We ran PBEsol molecular dynamics on one impact of a neutral 25 eV Br atom on bare silicon (100) with p(2×2) dimer buckling (normal incidence, impact parameter 1.79 Å to a topmost Si and 0.84 Å to a second Si 1.4 Å below the top, T = 0 K) (remark: not checked against measurements; one trajectory, not a mean) and found that its relaxed depth of the Br that stays (below the host's highest atom, negative above it) is 2.2 Å, its number of the slab's bonds left broken (between the atoms that remain, after relaxing) is 11 and its number of new bonds in the slab (between the atoms that remain, after relaxing) is 22.